Computed values

MoCoB [#62] / PBEsol / net magnetic moment 0.0 μB/atom
Fe3O2(O2)3 [R-3m] / HSE06 / net magnetic moment 0.5 μB/atom
Mg8Pt2Sn [#12] / r²SCAN / net magnetic moment 0.0 μB/atom
As2Te5 [#43] / r2SCAN+rVV10 / net magnetic moment 0.0 μB/atom
SrLa2Y2O7 [#136] / HSE06 / net magnetic moment 0.0 μB/atom
CoSbS (cobalt sulfoantimonide) [#198] / r2SCAN+rVV10 / net magnetic moment 0.0 μB/atom
LaAgO2 [#166] / r²SCAN / net magnetic moment 0.0 μB/atom
Ge3SbTe6 [#11] / r2SCAN+D4 / net magnetic moment 0.0 μB/atom